Simulation summary

Task: estimate the HSE06 result for a two-dimensional structure of WS2.
Answer: electron affinity χ 3.79 eV

Q: What does PBEsol give for a sheet of MoS2?
A: The electron affinity χ is 4.18 eV.

Task: estimate the LDA result for a two-dimensional structure of Pb2SSe.
Answer: electron affinity χ 3.31 eV

Q: What does RPBE give for a two-dimensional structure of HfSe2?
A: The electron affinity χ is 4.78 eV.

Q: What does r²SCAN give for a two-dimensional structure of SnBiSbS4 (remark: doubtful)?
A: The electron affinity χ is 5.06 eV.

Q: What does PBEsol give for a sheet of SnNiBr4?
A: The electron affinity χ is 5.36 eV.

Q: What does HSEsol give for a sheet of AsSbSeTe2 (on the lattice of ScSbSeTe2) (remark: doubtful: the step to a band edge, which was taken from another method's bands, may not hold here)?
A: The electron affinity χ is 5.11 eV.

Task: estimate the PBEsol result for a sheet of Bi2Sb2SeS2Te3.
Answer: electron affinity χ 4.70 eV

Q: What does PBEsol give for a sheet of Bi3SbS6 (remark: doubtful)?
A: The electron affinity χ is 5.29 eV.

Task: estimate the PW91 result for a two-dimensional structure of W2SSe3 (+1% uniaxial strain in its plane, at right angles to a shortest lattice vector) (remark: doubtful).
Answer: electron affinity χ 3.65 eV

Task: estimate the r²SCAN result for a two-dimensional structure of InAl5Te3Se3 (remark: doubtful).
Answer: electron affinity χ 3.49 eV

Q: What does HSEsol give for a two-dimensional structure of V2Sn3O8?
A: The electron affinity χ is 3.19 eV.

Q: What does HSE06@PBE give for a two-dimensional structure of In2SeS (+4.8% uniaxial strain along a shortest lattice vector) (remark: doubtful)?
A: The electron affinity χ is 4.61 eV.

Q: What does r²SCAN give for a two-dimensional structure of PtSnS2Se2 (+2% uniaxial strain in its plane, at right angles to a shortest lattice vector) (remark: doubtful)?
A: The electron affinity χ is 4.62 eV.

Task: estimate the PBE result for a two-dimensional structure of PbSnSSe (remark: doubtful: the k-points may have missed a band edge, or a crossing of bands).
Answer: electron affinity χ 2.89 eV

Q: What does HSE06 give for a two-dimensional structure of Re2Se3S (remark: doubtful)?
A: The electron affinity χ is 3.82 eV.